[DFT (PBEsol)] (010) ordered Sn0.5Si0.5O2 surface (space group Cmmm), 6.4 Å film: E_vac − E_CBM = 5.89 eV
[DFT (PBE)] (100) ordered CoGe0.5Si0.5 surface (space group P2_1), 4.5 Å film: E_vac − E_F = 4.52 eV
[PET-OMat-S (machine-learned potential)] ordered Sn0.25Si0.25Ge0.5 (space group I-42d): volume per atom = 25.5 Å³ per atom
[DFT (PBE)] NiRuCuAl (space group F-43m), Ga substituting for Ni, 1 in 8: substitution energy E_sub = -0.75 eV
[DFT-LDA] ordered InSe0.5S0.5 (space group Pm), 2D form, 1 layer: E_vac − E_CBM = 4.58 eV
[DFT (PBE)] AgCo2Ta (space group P4/mmm): DOS near E_F (about ±0.4 eV) = 0.412 states/eV per atom
[DFT-LDA] (101) L10 CoPt surface, 10.9 Å film: calculated band-gap energy = 0.00 eV [experiment: bulk CoPt (phase not stated): band gap 0 eV (metallic, no gap)]
[r2SCAN meta-GGA] ordered Sn0.375Si0.125Ge0.5 (space group P-43m), P on the Ge site, 6.25% P: DOS near E_F (about ±0.4 eV) = 0.130 states/eV per atom